First-principles data

formula	space group	case	method	remark	result
hydroxyl-terminated α-Al$_2$O$_3$(0001), 15.3 bridging OH per nm²	-	reaction O-H* + O-MoF5* → (O)2MoF4* + HF (later ligand exchange; following O-H* + MoF6 → O-MoF5* + HF; the grafted Mo is bonded to one O of the surface), surface supercell of 1.37 nm²	rev-vdW-DF2//r2SCAN+rVV10	not checked against measurements	ΔE to the non-interacting products (reaction energy) 1.11 eV; reaction energy to infinitely separated products (best site among those sampled) 0.58 eV; ΔE$_{rxn}$ (adsorbed products, before desorption) 0.48 eV; energy of desorption of the gaseous product 0.63 eV
an isolated pair of neutral Cd and Re atoms	-	lowest electronic state found, head-on collision, by centre-of-mass energy	scalar-relativistic r2SCAN	not checked against measurements	distance of closest approach at 300 eV 0.975 Å; distance of closest approach at 1000 eV 0.737 Å; distance of closest approach at 3000 eV 0.543 Å
gas-phase ion-pair formation e⁻ + IrCp(CNMe) → Ir(CNMe)⁺ + Cp⁻ + e⁻	-	CNMe: methyl isocyanide	B2GP-PLYP-D3(BJ)//ωB97X-D3(BJ)	not checked against measurements; a ground state's spin is unsure	0 K thermochemical limit for the reaction 8.85 eV
PPt$_5$Sn	P4/mmm, #123	structure optimized with r2SCAN	r2SCAN with spin–orbit coupling + Boltzmann transport with a constant relaxation time	the same calculation in r2SCAN missed its lab check on Hall coefficients for a constant mean free path; the lattice has imaginary phonons at 295 K in one or more functionals; a component's sign depends on the scattering that is assumed	normal Hall coefficient at 295 K (low field along a, negative for n-type conduction) 2.12 ×10⁻¹⁰ m³/C; low-field ordinary Hall coeff. (295 K, B ∥ c, n-type negative) -1.90 ×10⁻¹⁰ m³/C; ordinary Hall effect (OHE) coefficient averaged over orientations at 295 K (weak field, negative for electrons) 0.780 ×10⁻¹⁰ m³/C
monoclinic hafnium(IV) oxide	-	point defect V$_\text{Hf}$, charge -3, spin 1/2, about C1 symmetry, nucleus: O with 2 Hf at 2.05 to 2.09 Å and 1 O at 2.20 Å, with the most spin	DD-PBE0 on HSE06 geometries	this charge is never the stable one	¹⁷O isotropic hyperfine coupling constant -43.2 MHz; axial component of the ¹⁷O hyperfine tensor, (A∥ − A$_{iso}$)/2 -120 MHz; ¹⁷O quadrupolar coupling constant C$_Q$ -12.8 MHz; spin-up minus spin-down electron count in the atom's Voronoi cell 0.777 electrons
Zr5Ge3	P63/mcm	r2SCAN structure	HSE06 + Boltzmann transport with a constant mean free path	not checked against measurements	orbital contribution to the transverse MR ratio (3-axis avg., B·λ = 100 T·nm) 1.6 %; orbital contribution to the transverse MR ratio (3-axis avg., B·λ = 1000 T·nm) 40 %; longitudinal Lorentz-force magnetoresistance Δρ/ρ$_0$ (three-axis mean, B × mean free path = 100 T nm) 0.57 %; longitudinal Lorentz-force magnetoresistance Δρ/ρ$_0$ (three-axis mean, B × mean free path = 1000 T nm) 12 %
the second transition state in the aqueous oxidation of the Ge-Ge bond of Ge(OH)3-GeH3 (a cluster model of germanium) by peracetic acid	-	3 further explicit waters, etchant at 1 mol/L, multistep oxidation; at this point: Ge-O forms, Ge-Ge breaks and O-O breaks	B3LYP-D4/C-PCM	-	length of the Ge–Ge bond to the leaving group 2.576 Å; imaginary frequency (absolute value) 483 cm-1
zinc blende GaN with Zn on 33.3% of the cation sites and Ta on 16.7% of the cation sites	-	stress-free, one quasi-random Ga24Zn16Ta8N48 cell	r2SCAN+rVV10	-	mean atomic charge of Ga from Bader analysis 1.65 e; mean atomic charge of Ta from Bader analysis 2.46 e; mean atomic charge of Zn from Bader analysis 1.11 e; mean atomic charge of N from Bader analysis -1.60 e
reorganized amorphous Si$_3$N$_4$ surface with NH$_2$ and NH terminations after displacement of 3.4 NH$_2$ nm⁻² by F	-	cell area 1.16 nm²	r2SCAN+rVV10	one patch of a glass that a learned potential made	broken back-bond count per simulation cell 0.0
post-reaction complex of the ligand exchange MoF$_6$ + Al(C$_2$H$_5$)$_3$ → Mo(C$_2$H$_5$)F$_5$ + Al(C$_2$H$_5$)$_2$F in the gas phase	-	singlet state	ωB97X-D3(BJ)	-	r(Mo–F) of the scissile bond 2.15 Å; Mo-F Mayer bond order (bond broken by the reaction) 0.43; r(Al–C) of the scissile bond 3.49 Å; Al-C Mayer bond order (bond broken by the reaction) 0.00; separation of the molybdenum and carbon atoms between which the reaction forms a bond 2.14 Å; Mayer bond order of the Mo–C bond formed in the reaction 1.09
Cu2O(100) with 5.6 bridging OH per nm² (a model of copper's native oxide), carrying the product of O-H* + Ru(PhEt)(Et-chd) → O-Ru(PhEt)(Et-chd·H)*	-	H2 adsorbed, supercell area of 1.43 nm²	r2SCAN+rVV10	-	minimum H(molecule)–Cu(surface) distance 3.07 Å; q$_{Bader}$ of the adsorbed molecule -0.01 e
aqueous-phase reaction with reactants H$_3$PO$_4$ + Sb(OH)$_2$(OSb(OH)$_2$) and products P(O)(OH)$_2$(OSb(OH)$_2$) + Sb(OH)$_3$	-	solutes in molecular (undissociated) form, 1 M in pure water, implicit solvation only	ωB97M-V/SMD//B3LYP-D4	checked against only a few measurements	free energy of reaction ΔG$_r$ (T = 25 °C) -25.3 kJ mol⁻¹; electronic reaction energy ΔE -23.5 kJ mol⁻¹